According to r2SCAN meta-GGA, the (10-14) MgGe(BO3)2 surface in R-3, #148 has an ionization energy of 7.46 eV.